Formula, Symmetry, System, Method, Remark, Result
reaction Mo(C6H6)2* → Mo(cyclo[CCHCHCHCHCH])(C6H6)* + H* on Mo(110) precovered with 4.6 H per nm², -, A = 1.75 nm², harmonic transition-state theory on RPBE//rev-vdW-DF2, "any barrier to entering the layer is left out; may be too fast, as any rise to the separated fragments isn't counted", "log10 γ (reaction probability per gas-phase collision with the surface, no blocking by the layer, 300 °C) -8.0"
N on O's site in amorphous In-Zn oxide (In:Zn = 1:2), -, "at an O site originally bonded to Zn at 1.88 Å, Zn at 1.92 Å, Zn at 1.94 Å, Zn at 2.12 Å", HSE06 hybrid DFT, "a learned potential made the glass; not checked against measurements, and a related check on crystals missed; a single hole may be bound too weakly; one site in one model", transition level ε(+1/0) measured down from the CBM 0.55 eV; transition level ε(0/-1) measured down from the CBM 0.26 eV; transition level ε(+1/0) measured from the VBM 1.44 eV; transition level ε(0/-1) measured from the VBM 1.74 eV
monoclinic (P21/c) Hf0.5Zr0.5O2 with Ti on 6.25% of the cation sites, -, "clamped to the polar phase's (111) plane at +2% biaxial strain, in its own lowest orientation, one quasi-random Hf15Zr15Ti2O64 cell", r2SCAN+rVV10, not checked against measurements, energy referenced to the polar Pca21 film -13.3 meV per formula unit
Lu-doped wurtzite Al₀.₇₅Sc₀.₂₅N with Lu on 4.17% of cation sites, -, "fully relaxed, single Al₃₄Sc₁₂Lu₂N₄₈ SQS, single domain", DFT (PBEsol), not checked against measurements, C11 300 GPa; C12 145 GPa; C13 128 GPa; C33 214 GPa; C44 96 GPa
pristine TiN(100), -, "bis(tert-butylimido)bis(dimethylamido)molybdenum adsorbed on a full inhibitor layer of bis(dimethylamino)dimethylsilane (bound by SiMe2(NMe2)2 → SiC4H12N* + C2H6N*; 1.1 per nm²), less one molecule per cell,, supercell area of 1.78 nm²", r2SCAN+rVV10, -, shortest distance from the molecule's N to the surface's Ti 1.93 Å; h(Mo) of the precursor above the uppermost heavy atom of the unperturbed layer -0.7 Å; adsorbate net charge from Bader analysis -1.19 e
"H₂S on OH/H-terminated Si(100)-(2×1), one of each per dimer, with the OH groups all on one side of the dimer row", -, "non-dissociative adsorption, θ = 0.85 nm⁻²", r2SCAN+rVV10, -, "total Bader charge summed over the adsorbate atoms, net of nuclear charge 0.03 e; VL shift upon adsorption 0.26 eV"
tetragonal zirconium orthosilicate, I4₁/amd, "Y-for-Zr substitution, optimal growth conditions for doping, Y at -8.33 eV and Zr at -9.04 eV on a chemical-potential scale where the pure elements are 0", r2SCAN with HSE06 band edges + a polaron self-interaction correction, not checked against measurements, defect formation energy at the valence band maximum (q = 0) 2.12 eV
hydroxylated (0001) surface of wurtzite ZnO with 5.6 bridging OH groups per nm², -, "Ga atom (in C2H6Ga; bonded to 2 C, and to 2 O of the surface) of the adsorbed product of the step O-H* + GaMe3 → O-GaMe2* + CH4, θ = 0.92 nm⁻²", PBEsol ΔSCF on r2SCAN+rVV10 geometries, "its lab check passed, but had no case like this; the slab has an unscreened polarization field; the slab's own field lowers the top's lines by roughly 0.2 eV against the substrate's; its calibration, in a metal, may not carry over; the product may have lower forms", BE(Ga 2p3/2) relative to E_vac of the surface prior to adsorption (single-line experimental calibration) 1119.61 eV
amorphous phase of In-Ga-Zn-O with 3:2:1 cation stoichiometry, -, "Zn atom (neighbours O at 1.98, 2.06, 2.09 and 2.19 Å; H at 1.81 Å; nearest metal In at 3.15 Å; 1.81 Å from the defect) at interstitial H (charge -1; as H on metal; nearest metals Zn at 1.8 Å, In at 1.9 Å, Ga at 2.9 Å, Zn at 3.1 Å and In at 3.1 Å)", r2SCAN ΔSCF, "not checked against measurements; a learned potential made the glass; usually not the lowest form at this charge; without the cell's charged background, about 0.2 eV higher per unit of positive charge", Zn 2p core-level shift (CLS) from the mean Zn binding energy in the pristine film -0.14 eV
"Ge(100)-(2×1), with one Cl on each dimer atom", -, "etch step (*Ge)2GeCl2 + HCl(g) → (*Ge)GeCl3 + *GeH (HCl breaking the Ge-Ge back bond; once the site has reacted with 1 Cl2), 1.28 nm² cell", HSE06-D3(BJ)//r2SCAN+rVV10 with a ωB97M-V cluster correction, r2SCAN+rVV10 missed its lab check on barriers; a lower path may exist; includes the strain of a crowded layer, "barrier height measured from the adsorbed state 1.24 eV; ΔETS (relative to the separated reactants) 1.09 eV; Ea,rev 1.69 eV; overall activation energy, taken as the largest climb from any state to a later one 1.24 eV"
monoclinic ordered Ga₀.₁₂₅Al₀.₈₇₅N, Cm, "Si-for-Ga substitution, ordered structure, atoms exchanged with the bulk elements", rev-vdW-DF2 with HSE06 band edges, not checked against measurements, formation energy with the Fermi level at midgap -1.43 eV; lowest-formation-energy charge state at midgap 1 e
reaction Ru(chd)* + O* → Ru* + cyclo[CH(O)CH2CH2CHCHCH]* on Ru(10-11), -, "chd: 1,3-cyclohexadiene", harmonic transition-state theory on RPBE//rev-vdW-DF2, "the saddle is only one stage's, and another may be higher; DFT didn't follow the whole path", "log10(kf/s⁻¹) at 200 °C, per site at unit coverages -10.8; log10(kf/s⁻¹) at 300 °C, per site at unit coverages -6.8; log10(kf/s⁻¹) at 400 °C, per site at unit coverages -4.0; log10 of the reverse reaction rate per site in s⁻¹ at unit coverages and 300 °C 2.2"
wurtzite Al0.75Sc0.25N with Zn on 8.33% of the cation sites and Si on 8.33% of the cation sites, -, "stress-free, one quasi-random Al28Sc12Si4Zn4N48 cell, single domain", r2SCAN meta-GGA, not checked against measurements, C11 321 GPa; C12 144 GPa; C13 124 GPa; C33 257 GPa; C44 99 GPa
"a-InGaZnO₄ (low density, 4.75 g/cc)", -, "O atom (bonded to 3 In and 1 Ga at 2.03 to 2.31 Å), pristine, quenched model 7", HSE06 on r2SCAN geometries, such values missed their lab check; a learned potential made the glass, nuclear quadrupole coupling constant C_Q of ¹⁷O -3.51 MHz
electron-attachment-induced cleavage of vapor-phase HNSi into neutral SiN and the atomic hydrogen anion, -, parent molecule: iminosilylene, B2GP-PLYP-D3(BJ)//ωB97X-D3(BJ), not checked against measurements, thermochemical threshold Eth(0 K) 5.03 eV
freestanding (010)-oriented monoclinic Hf₀.₅Zr₀.₅O₂ (P21/c) thin film with a thickness of 6 cation layers, -, "Hf/Zr/Hf/Zr plane sequence, 1 O replaced per side per 27 Å² cell, with 2 Cl for every O removed", one-shot HSE06 on r2SCAN+rVV10 orbitals and geometries, not checked against measurements, "E_surf (mean of both faces, relative to the crystal and free HCl and H2O at 0 K) 1.1 J/m²; energy with respect to the bulk monoclinic (P21/c) phase and isolated HCl and H₂O molecules at 0 K 297.5 meV per cation; substitution energy per O replaced with 2 Cl, relative to the clean slab, with HCl as reactant and H₂O as by-product (negative if exothermic) -0.463 eV; ionisation energy minus that of the adsorbate-free film (taken from the bulk valence band edge, mean of both sides) 0.20 eV"
amorphous ternary oxide containing gallium and zinc in a mole ratio of 2 to 1, -, "Ga atom (with a share of the trapped electrons; neighbours O at 1.88, 1.92 and 1.93 Å; nearest metal Zn at 2.35 Å; 3.33 Å from the defect) at interstitial H (charge -1; as a hydroxyl; nearest metals Ga at 2.4 Å, Zn at 2.4 Å, Ga at 2.7 Å, Ga at 2.9 Å and Ga at 2.9 Å)", r2SCAN ΔSCF, "not checked against measurements; a learned potential made the glass; metals trap two of the electrons, and in HSE06 such forms are almost never as stable as charge +1; includes a lasting rearrangement of the glass; without the cell's charged background, about 0.2 eV higher per unit of positive charge", Ga 2p core-level shift (CLS) from the mean Ga binding energy in the pristine film -0.79 eV
"amorphous Si₃N₄, surface groups: 4.3 NH₂/nm² + 4.3 NH/nm²", -, "reaction N-H* + MoCl5 → N-MoCl4* + HCl at a full inhibitor layer of benzenethiol (bound by PhSH + NH2* → C6H5S* + NH3; 3.4 per nm²), supercell area of 1.16 nm²", r2SCAN+rVV10, one patch of a glass that a learned potential made; the slab has a lower form, transition-state Bader charge of the reacting N atom -1.63 e; transition-state Bader charge of the reacting H atom 0.41 e; transition-state Bader charge of the reacting Mo atom 2.04 e; transition-state Bader charge of the reacting Cl atom -0.54 e
gas-phase addition pathway from MoO₂F₂ + SiH₄ to Mo(SiH₃O)(OH)F₂, -, -, PBE0-D3(BJ)//ωB97X-D3(BJ), not checked against measurements, activation enthalpy ΔH‡ at 298 K for the singlet pathway from isolated reactants 146.4 kJ mol⁻¹
C, Fd-3m, "Sb on C's site, charge +1, atom: C with 3 C at 1.51 Å and 1 Sb at 1.87 Å, 1.9 Å from the defect", r2SCAN ΔSCF, such values missed their lab check, "ΔEB(C 1s) relative to the perfect crystal 0.18 eV; C 1s BE shift due to initial-state effects, relative to the perfect lattice 0.39 eV; final-state term of the C 1s CLS (referenced to the defect-free bulk) -0.21 eV"
monoclinic HfO₂ with a (101) twin boundary, -, -, r2SCAN meta-GGA, not checked against measurements, interfacial work of separation 3.02 J/m²
polar orthorhombic (Pca21) ZrO2 with Mn on 6.25% of the cation sites and compensating vacancies on 3.12% of the O sites, -, "stress-free, one quasi-random Zr30Mn2O62 cell, single domain, axis 1 the long one and 3 along the polarization as counted from fluorite", DFT (PBEsol), not checked against measurements, C44 69 GPa; C55 68 GPa; C66 99 GPa
gas-phase dissociation V(OMe)⁺ → V + OCH3⁺ (rearranged), -, -, ωB97M-V//ωB97X-D3(BJ), not checked against measurements; a ground state's spin is unsure, 0 K dissociation energy 4.47 eV
alpha-gallium(III) nitride, -, "N-on-Ga antisite defect, μ_tot(q = +1) = 1 μB, μ_tot(q = 0) = 0 μB", DD-r2SCAN, -, transition level ε(+1/0) measured from the VBM 2.08 eV; transition level ε(+1/0) measured down from the CBM 1.61 eV
amorphous In-Zn oxide (In:Zn = 1:1), -, "O atom (bonded to 3 In and 1 Zn; 2.62 Å from the defect) at interstitial H (charge -1; as H on metal; nearest metals Zn at 1.6 Å, Zn at 1.8 Å, In at 2.6 Å, In at 2.8 Å and Zn at 3.2 Å)", LAK on r2SCAN geometries, such values missed their lab check; a learned potential made the glass; usually not the lowest form at this charge; includes a lasting rearrangement of the glass, nuclear quadrupole coupling constant C_Q of ¹⁷O -1.80 MHz
amorphous phase of In-Ga-Zn-O with 1:3:2 cation stoichiometry, -, "O atom (neighbours Ga at 1.86 Å (which has 3 O), Ga at 1.89 Å (4 O), In at 2.24 Å (5 O); 3.12 Å from the defect) at an O vacancy (charge +1; the missing O was bonded to 1 In, 1 Ga and 1 Zn; nearest metals Ga at 1.7 Å, Zn at 2.0 Å, In at 2.5 Å, Ga at 3.1 Å and In at 3.5 Å)", LAK on r2SCAN geometries, a learned potential made the glass; this form is never the stable one in HSE06, s-like net spin within the atom's PAW radius 0.006 electrons; np↑ − np↓ within the atomic PAW sphere 0.072 electrons
amorphous phase of In-Ga-Zn-O with 1:2:1 cation stoichiometry, -, "O atom (bonded to 2 Ga and 1 Zn at 1.84 to 1.98 Å), pristine, quenched model 3", LAK on r2SCAN geometries, such values missed their lab check; a learned potential made the glass, nuclear quadrupole coupling constant C_Q of ¹⁷O 4.78 MHz
RuAl, Pm-3m, "interstitial S, most stable site, S next to 2 Al and 4 Ru", r2SCAN meta-GGA, "rough, from a coarse k-mesh", V_rel 20.5 Å³
Pt3Ge2, Cmcm, "r2SCAN structure, axes a < c < b", HSE06 hybrid DFT, -, "ballistic-limit conductance per cross-sectional area, current crossing the (001) plane 0.515 ×10¹⁵ S/m²; ballistic-limit conductance per cross-sectional area, current crossing the (100) plane 0.742 ×10¹⁵ S/m²; ballistic-limit conductance per cross-sectional area, current crossing the (010) plane 0.498 ×10¹⁵ S/m²; ballistic-limit conductance per cross-sectional area, current crossing the (110) plane 0.722 ×10¹⁵ S/m²; ballistic-limit conductance per cross-sectional area, current crossing the (101) plane 0.695 ×10¹⁵ S/m²; ballistic-limit conductance per cross-sectional area, current crossing the (011) plane 0.507 ×10¹⁵ S/m²"
gaseous AlMe(hfac), -, name: (hexafluoroacetylacetonato)(methyl)aluminium, ωB97M-V without VV10//ωB97X-D3(BJ), not checked against measurements, mean static electronic polarisability 16.0 Å³
Al(CH3)2BrCl adsorbed on Al-terminated γ-TiAl(110), -, -, rev-vdW-DF2, -, q_Bader(ads) -0.92 e; change in work function due to adsorption of one adsorbate per 1.37 nm² 0.32 eV; maximum harmonic vibrational wavenumber of the adsorbate 3014 cm^-1
gaseous FeOCl, -, name: chlorooxoiron, r2SCAN-D4//ωB97X-D3(BJ), not checked against measurements; the double hybrid and the other functionals disagree; a ground state's spin is unsure, adiabatic IP 9.92 eV